Computed values

Crystal  Functional  Remark  ρph along the a axis at 673 K [μΩ·cm]  Electrical resistivity due to phonon scattering at 673 K, current along c [μΩ·cm]  Phonon-limited electrical resistivity at 673 K, averaged over directions [μΩ·cm]
MoB-type WB  PBEsol + Boltzmann transport  the same calculation in r2SCAN missed its lab check  34.8  48.6  38.5